Task: estimate the DFT (r2SCAN) result for an Y_i⁰ center in PTeY2 (R-3m) (28-atom cell).
Answer: density of electronic states g(E) within roughly 0.4 eV on either side of the Fermi level 0.390 states/eV per atom

Q: What does PBEsol+DMFT give for CoLaOP (P4/nmm)?
A: The maximum dynamically screened moment of a d shell in the paramagnetic state is 0.282 μ_B, the largest unscreened (instantaneous) d-shell local moment is 1.412 μ_B and the quasiparticle mass enhancement 1/Z is 1.488.